With HSE06 hybrid DFT, we obtain for barium on the zirconium site in monoclinic zirconia [No. 14] (lowest-energy configuration for each charge state) (remark: not checked against measurements) a change in formation energy at a hydrostatic volume change of -1.5% (charge -2, Fermi level at the valence band top) of 348 meV, a change in formation energy at a hydrostatic volume change of +1.5% (charge -2, Fermi level at the valence band top) of -381 meV, a change in formation energy at +2% biaxial strain in the (001) plane (charge -2, Fermi level at the valence band top) of -818 meV, a change in formation energy at -1% strain under uniaxial stress along [100] (charge -2, Fermi level at the valence band top) of 169 meV and a change in formation energy at +1% strain under uniaxial stress along [100] (charge -2, Fermi level at the valence band top) of -184 meV.

With RPBE ΔSCF on r2SCAN+rVV10 geometries, we obtain for a surface O atom (bonded to 3 Ir, and to Al of the adsorbate; 0.1 Å above the adsorbate-free surface's top heavy atom) beside intact adsorbed AlEt3 on p(2×2)-O/Ir(111) (0.25 ML, fcc hollow) (coverage 0.98 × 10¹⁴ cm⁻²) (remark: its lab check passed, but had no case like this; at best metastable, as a reacted form is lower) a core-level O 1s binding energy (from the Fermi level, calibrated to one measured line) of 530.66 eV.

With GGA-PBEsol, we obtain for Al_2 on the (101) surface of α-cristobalite SiO2 bearing 4.9 F atoms per nm² (most stable structure located, not reacted with the substrate) (remark: the same calculation in r2SCAN+rVV10 missed its lab check; rests on an intact structure that is metastable against reacting with the surface) a binding energy per atom against isolated adatoms (positive if bound) of 0.78 eV, an energy to detach one atom as an isolated adatom of 1.56 eV, an energy per atom relative to the bulk metal of 2.87 eV and a binding energy per atom against free atoms (positive if bound) of 0.94 eV.

With harmonic transition-state theory on RPBE//rev-vdW-DF2, we obtain for the elementary step Ru(CH2CHCH2)2* + * → Ru(CH2CHCH2)* + CH2CHCH2* on Ru(0001) (remark: the barrier may be far too high, as the path may not begin at the reactant's lowest pose) a log10 of the forward rate constant in s⁻¹ (200 °C) of 9.5, a log10 of the forward rate constant in s⁻¹ (300 °C) of 10.2, a log10 of the forward rate constant in s⁻¹ (400 °C) of 10.6 and a log10 of the backward rate constant in s⁻¹ (300 °C, per site at unit coverages) of 4.5.

Calculations on a Ga atom (neighbours O at 1.83, 1.89 and 1.90 Å; H at 1.61 Å; nearest metal Zn at 3.01 Å; 1.61 Å from the defect) at an O vacancy holding two H (charge 0; as two H on metals; the missing O was bonded to 1 In, 1 Ga and 1 Zn; nearest metals Ga at 1.7 Å, Zn at 1.8 Å, In at 2.7 Å, Zn at 2.8 Å and In at 3.5 Å) in low-density amorphous InGaZnO4 (5.24 g/cm³) with HSE06 ΔSCF on r2SCAN geometries (remark: not checked against measurements; a learned potential made the glass) yield a core-level Ga 2p binding-energy shift (relative to its element's mean in the defect-free film) of -0.03 eV.

With GGA-PBEsol, we obtain for wurtzite Al0.75Sc0.25N with Zn on 12.5% of the cation sites and compensating vacancies on 4.17% of the N sites (stress-free, one quasi-random Al30Sc12Zn6N46 cell) (remark: the same calculation in HSE06 missed its lab check) a calculated band gap (counting any defect levels) of 1.26 eV.

Calculations on a Cl atom (bonded to 3 Mo of the surface) of reacted Si(nPr)Cl3 (split into C3H7Cl2Si (on O) and Cl (on Mo)) on half-monolayer (2×1) phase of O in triply coordinated sites on Mo(110) (coverage 0.89 × 10¹⁴ cm⁻²) with RPBE ΔSCF on r2SCAN+rVV10 geometries (remark: not checked against measurements; other products may be lower) yield a core-level Cl 2p3/2 binding-energy shift (relative to Cl bonded to Si in gaseous Si(nPr)Cl3, after adding the adsorbate-free surface's work function) of -2.00 eV.

Calculations on gaseous Rh(PH3)⁺ (triplet, cation of: (phosphine)rhodium) with ωB97M-V//ωB97X-D3(BJ) (remark: the singlet is spin-contaminated, so the true gap is probably about twice this) yield an electronic energy of the singlet relative to the triplet of 0.26 eV.